Computed values

Q: What does HSE06 give for a neutral C vacancy (site 1 of 7) in Hf4Zr3C7 (R3m) (42-atom cell)?
A: The average DOS within approximately ±0.4 eV of the Fermi level is 0.105 states/eV per atom.

Task: estimate the LDA result for a neutral N interstitial in Ti4C3O (R-3m) (32-atom cell).
Answer: average DOS within approximately ±0.4 eV of the Fermi level 0.322 states/eV per atom

Q: What does HSE06 give for Scᵢ× in Sc₅Sb₄Se (Immm) (30-atom supercell)?
A: The average DOS within approximately ±0.4 eV of the Fermi level is 0.377 states/eV per atom.

Task: estimate the r2SCAN+SOC result for V(Nb)× in Mo₅W₄Nb (P4/mmm) (40-atom supercell).
Answer: average DOS within approximately ±0.4 eV of the Fermi level 0.576 states/eV per atom

Task: estimate the WC result for Sr2ZnGa4Al3 (P-4m2).
Answer: average DOS within approximately ±0.4 eV of the Fermi level 0.260 states/eV per atom

Q: What does r2SCAN give for Ga₄Ir₂RuSr (R3̄m)?
A: The average DOS within approximately ±0.4 eV of the Fermi level is 0.366 states/eV per atom.

Q: What does r2SCAN give for Ru₄OsCrV₆ (Immm)?
A: The average DOS within approximately ±0.4 eV of the Fermi level is 1.080 states/eV per atom, the VRH shear modulus G is 115.1 GPa, the Hill-averaged Young's modulus is 303.0 GPa, the mixing energy relative to V₆CrRu₅ and V₆CrOs₅ in the Immm structure is -4.079 meV/atom, the νH is 0.316 and the vL (polycrystal) is 6.536 km/s.

Task: estimate the PBEsol result for a neutral Cu vacancy in TiNi4Cu (F-43m) (24-atom cell).
Answer: average DOS within approximately ±0.4 eV of the Fermi level 0.804 states/eV per atom

Q: What does r2SCAN give for rock-salt scandium monophosphide (Fm3̄m)?
A: The average DOS within approximately ±0.4 eV of the Fermi level is 0.104 states/eV per atom.

Task: estimate the LDA result for Sb(Se) in Cu₃AsSe₄ (P4̄3m) (1 out of 16).
Answer: average DOS within approximately ±0.4 eV of the Fermi level 0.483 states/eV per atom

Q: What does HSEsol give for Bᵢ× in CuRh₂Nb (P4/mmm) (32-atom supercell)?
A: The average DOS within approximately ±0.4 eV of the Fermi level is 0.430 states/eV per atom.

Q: What does WC give for RuSn2 (I4/mcm)?
A: The average DOS within approximately ±0.4 eV of the Fermi level is 0.667 states/eV per atom.

Task: estimate the PBEsol result for TaNbW2Co8 (P3m1).
Answer: average DOS within approximately ±0.4 eV of the Fermi level 1.473 states/eV per atom

Q: What does rVV10 give for Se(S) (site 1 of 2) in 4Hb-tantalum disulphide (1 out of 24)?
A: The average DOS within approximately ±0.4 eV of the Fermi level is 0.542 states/eV per atom.

Q: What does GAM give for Ti₂CaO₄ (Cmcm)?
A: The average DOS within approximately ±0.4 eV of the Fermi level is 0.509 states/eV per atom.

Task: estimate the LDA result for Cd(Pd) (site 4 of 4) in CuPd₉Pt₂ (P4/mmm) (dopant: Cd, 11.1%).
Answer: average DOS within approximately ±0.4 eV of the Fermi level 1.280 states/eV per atom

Task: estimate the LDA result for V(C)× (site 5 of 7) in Nb₃TaHf₃C₇ (Cm) (42-atom supercell).
Answer: average DOS within approximately ±0.4 eV of the Fermi level 0.278 states/eV per atom

Task: estimate the PBEsol result for V(Pd)× (next to 4 Co, 4 Fe and 4 Pd) in Pd₃Co₃Fe₂ (P4̄m2) (32-atom supercell).
Answer: average DOS within approximately ±0.4 eV of the Fermi level 0.892 states/eV per atom, spin polarization ratio near the Fermi energy -58.04 %, total spin magnetic moment of the cell 46.84 μB and maximum local spin moment 3.064 μB

Q: What does r2SCAN give for V(Al)× (next to 6 Al, 2 Rh and 4 W) in Al₅RhW₂ (P4/mmm) (32-atom supercell)?
A: The average DOS within approximately ±0.4 eV of the Fermi level is 0.587 states/eV per atom.

Q: What does PBEsol give for Sc(Zr) in Ni₂ZrSi₂ (I4/mmm) (1 out of 5)?
A: The average DOS within approximately ±0.4 eV of the Fermi level is 0.614 states/eV per atom.

Q: What does r2SCAN-L give for Co(Rh)× (site 1 of 2) in Al₆CoRh₃Ru₂ (I4/mmm) (24-atom supercell) (remark: doubtful)?
A: The average DOS within approximately ±0.4 eV of the Fermi level is 0.305 states/eV per atom.

Q: What does PBEsol give for K(Sr) in Ca₅Sr₂Ba₅ (C2/m) (1 out of 6)?
A: The average DOS within approximately ±0.4 eV of the Fermi level is 1.400 states/eV per atom.

Task: estimate the mBEEF result for Cu substituting for Co in MnCo2Al (Fm-3m) (25% Cu).
Answer: average DOS within approximately ±0.4 eV of the Fermi level 0.340 states/eV per atom, spin polarization ratio near the Fermi energy 38.53 %, total spin magnetic moment of the cell 9.958 μB and maximum local spin moment 3.318 μB

Q: What does LDA give for a neutral Mn-on-Ag antisite in AgMnSe2 (P-3m1) (36-atom cell)?
A: The average DOS within approximately ±0.4 eV of the Fermi level is 0.409 states/eV per atom, the spin polarization ratio near the Fermi energy is 75.39 %, the total spin magnetic moment of the cell is 42 μB and the maximum local spin moment is 4.656 μB.